Within DFT-PBEsol, manganese replacing rhodium (Mn_Rh) in cubic Mg2RhAu (space group Fm-3m) (on 1 of 8 sublattice sites) is found to have a density of states within about 0.4 eV of the Fermi energy of 0.433 states/eV per atom, a spin polarisation in the vicinity of the Fermi level of -7.05 %, a M_tot per cell of 4.172 μB and a largest atomic spin magnetic moment of 3.870 μB. trigonal Mo2CuAl9 (space group P312) was studied in EV93, where its density of states within about 0.4 eV of the Fermi energy equals 0.481 states/eV per atom. orthorhombic SrNiAl2 (space group Cmcm) was studied in DFT (r2SCAN), where its density of states within about 0.4 eV of the Fermi energy equals 0.478 states/eV per atom. Within r2SCAN+SOC, ScZn2 (space group P-62m) is found to have a density of states within about 0.4 eV of the Fermi energy of 0.488 states/eV per atom. Within vdW-DF3-opt1, Ta3B2 (space group P4/mbm) is found to have a density of states within about 0.4 eV of the Fermi energy of 0.292 states/eV per atom. Within hybrid DFT (HSE06), tetragonal IrCoNi4Al6 (space group I4mm) is found to have a density of states within about 0.4 eV of the Fermi energy of 0.323 states/eV per atom. The neutral carbon interstitial (C_i) in cubic PtZn7 (space group Fm-3m) (calculated in a cell of 32 atoms) was studied in r2SCAN+rVV10, where its density of states within about 0.4 eV of the Fermi energy equals 0.266 states/eV per atom. Within HISS, tin replacing niobium (Sn_Nb) (site 2 of 4) in orthorhombic Nb6WIr (space group Amm2) (x_Sn = 16.7%) is found to have a density of states within about 0.4 eV of the Fermi energy of 0.487 states/eV per atom. Within DFT (r2SCAN), Sr substituting for Ca in CaPd6Bi (space group P4/mmm) (1 in 4) is found to have a density of states within about 0.4 eV of the Fermi energy of 0.450 states/eV per atom. Copper replacing cobalt (Cu_Co) in cubic CoNiAs (space group F-43m) (on 1 of 8 sublattice sites) was studied in HSE12, where its density of states within about 0.4 eV of the Fermi energy equals 0.373 states/eV per atom, its spin polarisation in the vicinity of the Fermi level equals -6.90 %, its M_tot per cell equals 10.48 μB and its largest atomic spin magnetic moment equals 1.799 μB. Within optB88-vdW, a neutral silicon monovacancy (V_Si) (next to 3 Ge, 2 Mo, 2 Si and 3 W) in monoclinic W2MoGe3Si3 (space group Cm) (calculated in a cell of 27 atoms) is found to have a density of states within about 0.4 eV of the Fermi energy of 0.364 states/eV per atom. The neutral nitrogen interstitial (N_i) in tetragonal Sc4ZrCu (space group P4/mmm) (calculated in a cell of 24 atoms) was studied in DFT-PBEsol, where its density of states within about 0.4 eV of the Fermi energy equals 1.227 states/eV per atom.